HSE06 predicts that HfSb (P2_13) has a density of states within about 0.4 eV of the Fermi level of 0.324 states/eV per atom, a shear modulus (Hill average) of 63.86 GPa, a Young's modulus (Hill average) of 162.8 GPa, an elastic constant C11 of 234.9 GPa, an elastic constant C12 of 62.89 GPa and an elastic constant C44 of 52.24 GPa.